First-principles data

With LDA, we obtain for a bilayer of HfSSe (S-Hf-Se from the bottom) on HfSe2 sliding from AbC AbC to AbC BcA stacking (sites lettered from the bottom, anions in capitals, strained to a common lattice) (remark: not checked against measurements; rough, as the gap is nearly or fully closed) a change in the electrostatic potential step (vacuum above minus below) of -78.1 mV, a switchable 2D polarization (half the magnitude of the change in the vertical dipole per area) of 0.346 pC/m, a sliding barrier (out of AbC AbC stacking) of 40.01 meV per unit cell, a sliding barrier per area (out of AbC AbC stacking) of 3.476 meV/Å², a sliding barrier (out of AbC BcA stacking) of 0.99 meV per unit cell and a peak interlayer shear stress (out of AbC AbC stacking) of 589 MPa.
With HSE06-D3(BJ) on r²SCAN+rVV10 geometries, we obtain for an untwisted (0°) bilayer of MgBr2 atop ZrSe2 under in-plane interlayer translation from AbC AbC to AbC BcA (site letters run upward, cations lowercase and anions uppercase, layers constrained to equal in-plane lattice constants) (remark: not checked against measurements) a change in the electrostatic potential step (vacuum above minus below) of -41.4 mV and a switchable 2D polarization (half the magnitude of the change in the vertical dipole per area) of 0.183 pC/m.
With HSE06-D3(BJ) on r²SCAN+rVV10 geometries, we obtain for a bilayer of GaSe-type In2SeTe (Se-In-In-Te from the bottom) sliding from AbbA BaaB to AbbA CbbC stacking (anion positions in capital letters, lowest atomic plane first) (remark: not checked against measurements) a change in the electrostatic potential step (vacuum above minus below) of 7.8 mV and a switchable 2D polarization (half the magnitude of the change in the vertical dipole per area) of 0.035 pC/m.